| Crystal | Space group | Theory | Result | measured |
|---|---|---|---|---|
| RbNa3O2 | P21/m | DFT (r2SCAN) | enthalpy of formation -1.2 eV per atom | - |
| KSiF5 | P4_2/mmc | DFT (PBE) | computed smallest valence-to-conduction band separation at the same k-point 6.64 eV | - |
| MnRhZn | P4/mmm | DFT (r2SCAN) | enthalpy of formation -0.4 eV per atom | - |
| MgZnF4 | I-4m2 | DFT (PBE) | enthalpy of formation -2.9 eV per atom | - |
| Cs2MnCrO4 | I-4 | DFT (PBE) | enthalpy of formation -1.7 eV per atom | - |
| GdPtSi2 | Immm | DFT (r2SCAN) | ρ 9.31 g cm⁻³; decomposition energy ΔE_d (compound minus competing phases) 17 meV per atom; atomisation energy per atom 5.78 eV per atom; DOS at the Fermi level 0.23 per eV per atom | - |
| Tl2Te | Immm | DFT (r2SCAN) | ρ 7.36 g cm⁻³; atomisation energy per atom 2.42 eV per atom; DOS at the Fermi level 0.064 per eV per atom | Tl2Te (C2/c): cohesive energy = 2.22 eV per atom (heats of formation) |
| Nb4WN3H2 | P-6m2 | DFT (r2SCAN) | magnetic moment 0.1 μB/atom | - |
| Ti3CoBe2Al3 | P-62m | DFT (r2SCAN) | average volume per atom 14 Å³ per atom | - |
| AlOCl | Pmmn | vdW-DF-cx | magnetic moment 0.0 μB/atom | - |
| RbNi2P2 | Cmcm | r²SCAN+rVV10 | ρ 4.50 g cm⁻³; decomposition energy ΔE_d (compound minus competing phases) -50 meV per atom; atomisation energy per atom 4.14 eV per atom; DOS at the Fermi level 0.27 per eV per atom | - |
| SmMnB2 | Pnma | DFT (r2SCAN) | ρ 7.32 g cm⁻³; decomposition energy ΔE_d (compound minus competing phases) 82 meV per atom; DOS at the Fermi level 0.34 per eV per atom | - |
| GdIrSn | P-62m | r²SCAN+rVV10 | ρ 12.24 g cm⁻³; atomisation energy per atom 6.01 eV per atom; DOS at the Fermi level 0.54 per eV per atom | - |
| CI4 | I-42m | r²SCAN+rVV10 | enthalpy of formation 0.5 eV per atom | - |
| CaZn2N2 | P-3m1 | DFT (r2SCAN) | ρ 5.39 g cm⁻³; decomposition energy ΔE_d (compound minus competing phases) -95 meV per atom; atomisation energy per atom 3.47 eV per atom | - |
| Rb4CoH6 | Im-3m | DFT (r2SCAN) | magnetic moment 0.0 μB/atom | - |